Simulation summary

At the DFT-LDA level, the Mn-Pt-Pd compound Mn$_{2}$PtPd$_{5}$ [P4/mmm] (+1.6% biaxial strain in the (110) plane) shows a D(E) averaged from about 0.2 eV below to about 0.2 eV above E$_{F}$ of 1.089 states/eV per atom, an electron spin polarization in an energy window around E$_{F}$ of 7.72 % and a largest atomic spin magnetic moment of 3.751 Bohr magnetons. According to MACE-MPA-0 (machine-learned potential), Te2Ta2O9 [Fdd2] has a lowest zone-center optical phonon frequency (negative if imaginary) of -27.03 1/cm. According to DFT (PBE), Ge$_{7}$Si [P3m1] has a lattice constant a of 4.040 Å, a lattice parameter c of 13.26 Å, a crystallographic density D$_{x}$ of 4.753 g/cm³ and a mean nearest-neighbor separation of 2.465 Å. According to DFT (PBE), Mn4IrCo6Si6 [Im-3m] has a lattice constant a of 7.457 Å.